DFT results

PBEsol ΔSCF on r2SCAN+rVV10 geometries run on bare Ge(100), with buckled dimers (p(2×2)), Cl atom (in Cl3Zr; bonded to Zr, and to Ge of the surface) of the adsorbed product of the step ZrCl4 → ZrCl3* + Cl*, coverage 0.78 per nm² (remark: its lab check passed, but had no case like this; the product may have lower forms) finished: core-level Cl 2p3/2 binding energy (from the vacuum level of the adsorbate-free surface, calibrated to one measured line) = 203.40 eV